crystal & symmetry & system & theory & remark & result \\
\hline
WSi$_2$ & I4/mmm & point defect Ti$_{\mathrm{Si}}$ & PBEsol on r2SCAN geometries & not checked against measurements; may not be converged with the cell's size & defect formation energy of dissolved Ti, chemical potentials fixed by bulk Ti and bulk Si 1.15 eV \\
TiN & Fm-3m & point defect He$_{\mathrm{i}}$, lowest-energy site, He coordinated by 4 N and 4 Ti, relative to He gas & PBEsol on rescaled r2SCAN geometries & not checked against measurements & E$_{sol}$ (no ZPE) 4.99 eV; ΔE$_{sol}$ (with r2SCAN ZPE correction) 5.14 eV \\
an extra Mg atom in amorphous AlN & - & charge +2, Fermi level at mid-gap, mean over cells' lowest sites & PBEsol on r2SCAN geometries & not checked against measurements; a learned potential made the glass; the glass settled further in some cells & solution energy relative to bulk Mg -0.21 eV; E$_{sol}$ vs. isolated Mg atom -1.92 eV \\
Ta$_2$N & P-31m & point defect Ti$_{\mathrm{i}}$ & RPBE on r2SCAN geometries & not checked against measurements; a lower, disordered structure isn't counted & solution energy of Ti relative to bulk Ti 6.75 eV \\
Mo & Im-3m & Rh on Mo's site & r²SCAN & not checked against measurements & solution energy of Rh relative to bulk Rh 0.59 eV \\
Ti$_2$N & P4$_2$/mnm & point defect Ru$_{\mathrm{N}}$ & r²SCAN & not checked against measurements & Ru impurity formation energy, referenced to bulk Ru and N$_2$ 7.19 eV \\
TiC & Fm-3m & Pt on C's site & PBEsol on r2SCAN geometries & not checked against measurements & Pt impurity formation energy, referenced to bulk Pt and diamond 4.89 eV \\
fluorinated silicate glass (SiOF) containing 7 at.% F (Si$_{36}$F$_8$O$_{68}$ cell) & - & one NH3 molecule, most favorable site in one cell, center to nearest glass atom 2.16 Å before insertion, shortest contact after insertion 2.01 Å for H–F & rev-vdW-DF2 on r2SCAN+rVV10 geometries & not checked against measurements; the glass is a bond-switching model & binding energy of the dissolved species in the host (free gas as zero, negative if bound) -0.45 eV \\
organosilicate glass (SiCOH) with CH3/Si = 1 (Si$_{22}$C$_{22}$O$_{33}$H$_{66}$ model) & - & one Ar atom, most favorable site in one cell, center to nearest glass atom 2.22 Å before insertion, shortest contact after insertion 2.74 Å for Ar–H & rev-vdW-DF2 on r2SCAN+rVV10 geometries & not checked against measurements; the glass is a bond-switching model & binding energy of the dissolved species in the host (free gas as zero, negative if bound) -0.13 eV \\
Ru & P63/mmc & interstitial F, most stable site, F next to 4 Ru, F taken from HF with release of H2 & RPBE on rescaled r2SCAN geometries & not checked against measurements & E$_{sol}$ (no ZPE) 6.30 eV; ΔE$_{sol}$ (with r2SCAN ZPE correction) 6.29 eV \\
densified amorphous SiO$_2$ network & - & one H2 molecule, most favorable site in one cell, center to nearest glass atom 3 Å before insertion, shortest contact after insertion 2.84 Å for H–O & r2SCAN on r2SCAN+rVV10 geometries & not checked against measurements; the glass is a bond-switching model & binding energy of the dissolved species in the host (free gas as zero, negative if bound) -0.04 eV \\
hydrogenated a-SiCN containing 39 atom % H (Si$_{36}$N$_{22}$C$_{28}$H$_{54}$ supercell) & - & one NO molecule, most favorable site in one cell, center to nearest glass atom 2.8 Å before insertion, shortest contact after insertion 2.51 Å for N–H & r2SCAN on r2SCAN+rVV10 geometries & not checked against measurements; the glass is a bond-switching model; the search can miss sites where the gas takes an electron or reacts & binding energy of the dissolved species in the host (free gas as zero, negative if bound) -0.14 eV \\
TiSi2 & Fddd & S trapped at a vacancy of Ti, S next to 4 Ti and 6 Si, one Si atom moved from its own site to a site of Ti, including the vacancy's formation, S taken from H2S with release of H2, removed Ti referred to the pure element & RPBE on rescaled r2SCAN geometries & not checked against measurements & E$_{sol}$ (no ZPE) 4.34 eV; ΔE$_{sol}$ (with r2SCAN ZPE correction) 4.25 eV \\
ZrN & Fm-3m & point defect Zn$_{\mathrm{Zr}}$ & PBEsol on r2SCAN geometries & not checked against measurements & defect formation energy of dissolved Zn, chemical potentials fixed by bulk Zn and bulk Zr 4.07 eV \\
nickel interstitial in amorphous CaMgSi$_2$O$_6$ & - & charge state -1, E$_F$ at midgap, averaged over the lowest-energy site of each cell & r2SCAN+rVV10 on r2SCAN geometries & not checked against measurements; a learned potential made the glass & solution energy relative to bulk Ni 3.67 eV; E$_{sol}$ vs. isolated Ni atom -1.17 eV \\
molybdenum interstitial in amorphous Nb$_2$O$_5$ & - & charge state +3, E$_F$ at midgap, averaged over the lowest-energy site of each cell & r2SCAN+rVV10 on r2SCAN geometries & not checked against measurements; a learned potential made the glass & solution energy relative to bulk Mo -2.74 eV; E$_{sol}$ vs. isolated Mo atom -8.73 eV \\